single platinum atom on the ruthenium (0001) surface covered by a full monolayer of hydrogen at fcc hollow sites / RPBE (remark: the same calculation in r2SCAN+rVV10 missed its lab check on metal adatoms; the adatom is metastable, as it's lower once it enters or rearranges the surface) / E_ads (vs. isolated atom, negative = bound): -3.336 eV
Rh (Fm-3m), interstitial Cl at the 1/2⟨110⟩ 60° dislocation, Burgers vector 1/2⟨110⟩, line along ⟨110⟩, glide plane (111), one defect per 8.0 Å of line / PBEsol (remark: the same calculation in r2SCAN missed its lab check in other metals) / defect–dislocation binding energy, positive for attraction: 2.75 eV
pristine (110) facet of Mo, ordered monolayer of the carboxylic acid C12H24O3 (R-COOH → RCOO* + ½ H2, R = 11-hydroxyundecyl), 3.58 molecules per nm², 1 per cell / optB88-vdW on rev-vdW-DF2 geometries (remark: not checked against measurements; a carboxylate has bent over, and binds through its carbon too) / per-molecule reaction energy ΔEr (from the uncoated surface and gaseous reactant, ΔEr < 0 favorable): -3.73 eV
InGaZnO4 (R3m) with Hf on 11.1% of the Zn sites (1.4×10²¹ cm⁻³), crystal with Ga and Zn in separate layers, periodic array of neutral dopants, at the undoped r2SCAN lattice, no spin-orbit coupling / r2SCAN (remark: the same calculation in HSE06 missed its lab check) / EF − E_VBM: 3.708 eV / energy upshift ΔE of the fundamental absorption edge: 1.965 eV / optical effective mass of electrons m*_opt: 0.636 m0 / unscreened plasma frequency: 2.43 eV
subsurface N migration toward the (110) surface of W, the most weakly bound atom of an adsorbed layer of 5.3 N atoms/nm² (3 per cell), with the others left on the surface, from its most stable site up to 2.15 Å deep to that on the surface / r2SCAN+rVV10 + harmonic transition-state theory on rescaled rev-vdW-DF2 geometries and vibrations (remark: not checked against measurements) / lg(k/s⁻¹) at 200 °C: 3.0 / lg(k/s⁻¹) at 300 °C: 4.7 / lg(k/s⁻¹) at 400 °C: 5.9
atomic C adlayer on Al/Co-terminated CoAl(110), 0.91 nm² cell / rev-vdW-DF2 / eΦ at an adsorbate coverage of 6.6 per nm²: 5.21 eV / mean atoms-in-molecules (Bader) net charge per adsorbate at 6.6 per square nanometre: -1.19 e
amorphous InGaZnO4 quenched at 270 K/ps, O atom (of a hydroxyl; neighbours Ga at 1.90 Å (which has 4 O), In at 2.30 Å (6 O); H at 0.971 Å; 0.97 Å from the defect) at interstitial H (charge -1; as a hydroxyl; nearest metals Ga at 2.4 Å, In at 2.6 Å, In at 2.6 Å, Zn at 3.0 Å and Ga at 3.2 Å) / LAK ΔSCF on r2SCAN geometries (remark: a learned potential made the glass; it may ionize in a larger cell; metals trap two of the electrons, and in HSE06 such forms are almost never as stable as charge +1; includes a lasting rearrangement of the glass; without the cell's charged background, about 0.2 eV higher per unit of positive charge) / O 1s BE shift vs. mean O BE of the defect-free film: 1.68 eV
dissociation of Ta(NH3)I2* into Ta(NH2)I2* and H* on N-terminated ε-TaN(10-11) / optB88-vdW//rev-vdW-DF2 (remark: this method puts whole depositions too far uphill) / ΔE_rxn (species adsorbed separately): -1.15 eV
β-Si3N4(0001) with 6.0 NH2 and 6.0 NH per nm², Cl atom (in ClHSi; bonded to Si) of the adsorbed product of the step N-SiH2Cl* + H → N-SiHCl* + H2 (earlier: SiH2Cl2 binds at N-H and loses Cl as HCl), coverage 0.67 per nm² / PBEsol ΔSCF on r2SCAN+rVV10 geometries (remark: its lab check passed, but had no case like this; the product may have lower forms) / EB(Cl 2p3/2) (adsorbate-free surface E_vac = 0, calibrated to one experimental line): 203.81 eV
monoclinic HfO2, substitutional N on the O site paired with the O vacancy, charge 0, spin 1/2, on the O site with 4 Hf at a mean 2.20 Å and the O site with 3 Hf at a mean 2.08 Å, about C1 symmetry, nucleus: N with 4 Hf at 2.08 to 2.20 Å, part of the defect, 4.38 Å from the atom with the most spin / r2SCAN on HSE06 geometries / spin density integrated over the atom's Voronoi cell: 0.061 electrons
α-Ga2O3, substitutional Cu on the Ga site / DD-RSH-CAM (remark: less sure for a partly filled d or f shell; the carriers may be the host's own; a charge may not be stable; the host's gap may be too wide; this method missed its lab check) / (+2/+1) level relative to the valence band maximum: 1.23 eV / (+2/+1) level's depth below the conduction band minimum: 4.67 eV
SiHN(C(CH3)(NCH(CH3)2))(CH(CH3)2)* → SiN(C(CH3)(NCH(CH3)2))(CH(CH3)2)* + H* on the Ni/Si-terminated NiSi(111) surface / rev-vdW-DF2 (remark: the surface itself rearranges) / d(Si–H) at the transition state for the bond being cleaved: 1.96 Å / magnitude of the imaginary vibrational wavenumber at the saddle point, slab kept rigid: 409 cm-1 / q_Bader(ads) at the TS: -0.62 e / zero-point energy correction to the forward activation energy: -0.06 eV
the aqueous equilibrium [ReO2(O2)(OH)(H2O)] ⇌ [ReO3(O2)]⁻ + H2O + H⁺, ligand, in any protonation state: peroxide / PBE0-D3(BJ)/SMD//B3LYP-D4 with 12 explicit outer waters (remark: the same calculation in ωB97M-V/SMD missed its lab check; the method's mean absolute error on like measurements is 2.2 log units; a species may have a lower form; a species often fell apart among outer waters) / pKa value at 25 °C: -4.4
gas-phase dissociative electron attachment e⁻ + InH3(PMe3) → InH3⁻ + PMe3 / PBE0-D3(BJ)//ωB97X-D3(BJ) (remark: not checked against measurements) / thermochemical threshold at 0 K: 0.36 eV
the transition state of the gas-phase reaction Hf(N(CH3)2)3Cp + SiH(NH2)3 → HfH(N(CH3)2)2Cp + Si(NH2)3(N(CH3)2), singlet path, step 1 of 2; second reactant: a molecular model of a hydride on nitride; surface modeled: silicon nitride / ωB97X-D3(BJ) / Hf–N distance (bond broken in the reaction): 2.14 Å / Mayer bond order for the hafnium–nitrogen bond that undergoes cleavage in the reaction: 0.72 / Si–H distance (bond broken in the reaction): 1.49 Å / Mayer bond order for the silicon–hydrogen bond that undergoes cleavage in the reaction: 0.76 / Hf-H internuclear distance for the bond formed in going from reactants to products: 2.24 Å / Mayer bond order of the Hf–H bond formed in the reaction: 0.17
V–O bond cleavage in VO(OH)2-OVO(OH)2 (a cluster model of V2O5) by H2O2 in aqueous solution with the reagent's O–O bond left intact, 3 further explicit waters, etchant at 1 mol/L, a path on which the metal first binds the new group / ωB97M-V/SMD//B3LYP-D4 (remark: this method missed its lab check; includes the metal's uptake of water; the metal may hold too few waters; forms with a further bridge, which can be much lower, were left out) / Eel(reactant complex) − Eel(separated reactants): -38.1 kJ/mol / Eel(TS1, V-O formation) − Eel(separated reactants): -24.5 kJ/mol / ΔEel(INT1, bond intact, new non-aqua ligand on the metal) vs. separated reactants: -41.2 kJ/mol / Eel(TS2, H transfer) − Eel(separated reactants): -30.9 kJ/mol / electronic energy, with respect to the isolated reactants, of the second intermediate with the bond unbroken and a new group other than H2O bound to the metal centre: -47.3 kJ/mol / electronic energy of the third transition state relative to the separated reactants (V-O forms and H transfer): -27.5 kJ/mol
one sodium atom on free-standing monolayer 1H-MoSe2 with a vacancy of one molybdenum and three of its selenium neighbours (cut from the upper face), at the transition state for passing through / r2SCAN+rVV10 / E_def(sheet): 1.22 eV
asymmetric 48.2° grain boundary (5 -7 1)/(-1 -1 1) (Σ15) in fluorite AuAl2 / r2SCAN / largest interstitial void radius (void center to nearest nucleus): 2.60 Å
surface step N2H4* + I* → NH2NH* + HI* on the N/Ti-terminated (100) face of TiN / rev-vdW-DF2 (remark: this method missed its lab check; a lower minimum lies just before the saddle; the top lies below the separated reactants or products) / ΔE‡ from the separately adsorbed reactants: 1.60 eV
OH-terminated α-cristobalite SiO2(101) with 4.9 single Si-OH groups per nm², band of the rock of CH2 bonded to C and Si (mixed with the antisymmetric Si-O stretch of O bonded to C and Si; the higher in wavenumber of 2 such; one mode per cell) at the reacting site after the step O-H* + Si(nPr)(OMe)3 → O-Si(nPr)(OMe)2* + MeOH, 1.6 nm² cell / r2SCAN+rVV10 (remark: not checked against measurements; the product may have lower forms) / infrared intensity per cell for polarization perpendicular to the surface: 0.9 km/mol
SiBr3Cl* on Si-terminated TiSi2(021) (C49 phase, cell with a < c < b) / rev-vdW-DF2 / d_Cl–Si of the adsorbed species: 2.04 Å / d_Si–Br of the adsorbed species: 2.21 Å
SiH3N(C(CH3)(NCH3))(CH3) adsorbed on Si-terminated NiSi2(111) / RPBE//rev-vdW-DF2 (remark: the same calculation in rev-vdW-DF2 missed its lab check) / chemisorption or physisorption energy (negative if bound): 0.34 eV / E_form using CH4, NH3, SiH4 and H2 gases as references: 5.61 eV
clean Si(001)-2×1, band of the bend of SiH bonded to three Si (2 modes per cell) at the reacting site after the step PH3(g) → PH2* + H* (at the two atoms of one dimer (bare Si and bare Si)), 2.4 nm² cell / PBEsol (remark: not checked against measurements; the product may have lower forms) / infrared intensity per cell for polarization perpendicular to the surface: 0.1 km/mol
aqueous cleavage of the Si-O bond of Si(OH)3-OAs(OH)2 (a cluster model of arsenic-doped oxide) by water, 3 further explicit waters, in pure water, associative path / ωB97M-V/C-PCM//B3LYP-D4 (remark: this method missed its lab check) / ΔG of the reactant complex vs. separated reactants (25 °C): 0.6 kJ/mol / relative Gibbs energy of TS1 (Si-O formation, 25 °C, separated reactants taken as zero): 50.4 kJ/mol / ΔG of the first intermediate (adduct) vs. separated reactants at 25 °C: 46.8 kJ/mol / Gibbs free energy of the second intermediate (adduct) relative to the separated reactants at 25 °C: 76.4 kJ/mol / Gibbs free energy of TS3 (Si-O bond cleavage and H transfer) relative to the separated reactants at 25 °C: 85.9 kJ/mol / Gibbs free energy change from the separated reactants to the product complex at 25 °C: 15.0 kJ/mol